Simulation summary

We ran optB88-vdW//rev-vdW-DF2 on the surface reaction Ru(acac)2(CO)2* -> Ru(acac)(CO)2* + acac* on the (0001) surface of Ru precovered with 5.0 CH3 per nm² (1.59 nm² cell, acac: acetylacetonate) (remark: the same calculation in rev-vdW-DF2 missed its lab check on clean surfaces' barriers; any barrier to entering the layer is left out) and found that its transition-state level on the energy profile, with the gas-phase reactant as zero is -0.46 eV. When the reaction MoOCl4* → MoCl4* + O* on Mo(321) precovered with 7.2 CH3 per nm² (1.11 nm² cell) is calculated with RPBE//rev-vdW-DF2 (remark: the barrier may be too high, as the path starts above the reactants' lowest state; the layer rearranges into a higher form than its reference, and a lower one may exist; the search may have missed a lower arrangement of the layer; any barrier to entering the layer is left out), the transition-state level on the energy profile, with the gas-phase reactant as zero is 1.58 eV. When the dissociation of adsorbed Al(C2H5)3 into adsorbed Al(C2H5)2 and C2H5 on Al-terminated RuAl(100) with 11.2 preadsorbed F atoms per nm² (slab area 1.07 × 10⁻¹⁴ cm² per cell) is calculated with optB88-vdW//rev-vdW-DF2 (remark: the same calculation in rev-vdW-DF2 missed its lab check on clean surfaces' barriers; the layer rearranges into a higher form than its reference, and a lower one may exist; any barrier to entering the layer is left out), the transition-state level on the energy profile, with the gas-phase reactant as zero is -1.59 eV. When the reaction RhCl(CO)2* → Rh(CO)2* + Cl* on Rh(111) precovered with 5.0 C2H5 per nm² (1.01 nm² cell) is calculated with r2SCAN+rVV10//rev-vdW-DF2 (remark: the same calculation in rev-vdW-DF2 missed its lab check on clean surfaces' barriers; the slab's lower magnetic state isn't used), the transition-state level on the energy profile, with the gas-phase reactant as zero is -2.69 eV and the transition-state energy relative to that on the clean surface, both referenced to the gas phase is 1.19 eV. When the reaction Ir(acac)(CO)2* → Ir(acac)(CO)* + CO* on Ir(211) precovered with 4.4 Al per nm² (1.82 nm² cell, acac: acetylacetonate) is calculated with RPBE//rev-vdW-DF2 (remark: only an estimate, as no saddle converged), the transition-state level on the energy profile, with the gas-phase reactant as zero is -0.48 eV and the transition-state energy relative to that on the clean surface, both referenced to the gas phase is 1.50 eV. When the surface dissociation step SiF2I2* + * → SiF2I* + I* on Co/Si-terminated CoSi2(110) is calculated with RPBE//rev-vdW-DF2, the transition-state level on the energy profile, with the gas-phase reactant as zero is 0.36 eV.